Q: What does DFT-r2SCAN give for Sc4Pt2In5 [P2/m]?
A: The formation energy is -0.80 eV per atom.

Q: What does DFT-r2SCAN give for Ag2Se (silver selenide) [Fm-3m]?
A: The permittivity at 633 nm (ε1) is 4.7 and the permittivity at 633 nm (ε2) is 7.3.

Q: What does DFT-r2SCAN give for Cr2GdSi2 [I4/mmm]?
A: The colour CIELAB (L*) is 76, the colour CIELAB (a*) is 3, the colour CIELAB (b*) is 5 and the colour CIELAB (C*) is 6.

Q: What does DFT-r2SCAN give for Al5CuTi6 [Cmmm]?
A: The elastic constant (C44) is 111 GPa, the elastic constant (C55) is 111 GPa and the elastic constant (C66) is 101 GPa.

Task: estimate the DFT-r2SCAN result for AlGa2Ca5 [I4/mcm].
Answer: hydrostatic bulk modulus 32.4 GPa

Q: What does DFT-r2SCAN give for Pd2GaAl8 [C2/m]?
A: The formation energy is -0.31 eV per atom.

Q: What does DFT-r2SCAN give for Zn5Cu2Sc [Immm]?
A: The unscreened plasma energy of free electrons is 6.10 eV, the least unscreened plasma energy over polarisations is 5.44 eV, the lowest plasmon is 12.67 eV, the plasmonic quality −ε1/ε2 at 633 nm is 0.38, the sunlight absorbed by an opaque piece is 33 % and the daylight through a 10 nm film is 22 %.

Task: estimate the DFT-r2SCAN result for Cu2Pd5Ti [Pbam].
Answer: nearest neighbours (Ti–Pd) 2.55 Å and nearest neighbours (Pd–Cu) 2.63 Å